Simulation summary

Within r2SCAN+D3(BJ), TaVSn₂ (Imm2) is found to have a calculated bandgap of 0.00 eV.
Within HSE06, ordered In₀.₄Al₀.₆P (I4̄m2) (on the lattice of In2Al3As5) is found to have a calculated bandgap of 2.06 eV.